{"compound": "Zr2N2O", "space_group": "No. 139", "system": "(001) biaxial strain, ε = +0.8%", "method": "PBEsol", "atomic volume [A^3/atom]": 17.7}